Calculated properties

Formula  Symmetry  Case  Functional  Result
(11-20)-oriented hexagonal TiAuAl surface  No. 187  10.9 Å slab  r²SCAN  density of electronic states g(E) within roughly 0.2 eV on either side of the Fermi level 0.961 states/eV per atom
tetragonal TiTaNiAu  No. 99  -  TASK  density of electronic states g(E) within roughly 0.2 eV on either side of the Fermi level 0.441 states/eV per atom; average v_F 4.893 10⁵ m/s